Computed values

At the PBEsol+D3 level, ordered K0.5Rb0.5Au (Fm-3m) (-2.4% (001) biaxial strain, out-of-plane dimension fixed) shows an energy relative to the unstrained structure of 5.875 meV/atom and an average in-plane normal stress (+ tensile, − compressive) of -1.652 GPa.

At the MACE-MPA-0 (machine-learned potential) level, SnGe2 (C2/m) (+3% biaxial strain in the (001) plane) shows an energy relative to the unstrained structure of 10.97 meV/atom and an average in-plane normal stress (+ tensile, − compressive) of 2.088 GPa.